compound; space group; system; theory; remark; calculated maximum gap around the Fermi energy [eV]
CuAlSiSe4; I-4; neutral Al vacancy, 35-atom cell; HSE06; doubtful; 0.984